First-principles data

Ba2BiSb3 in C2/m
functional: r2SCAN
elastic Debye temperature θ_D: 86.57 K

InGa₅N₃PAs₂ in No. 8
functional: r2SCAN
mean atomic volume: 17.1 Å³ per atom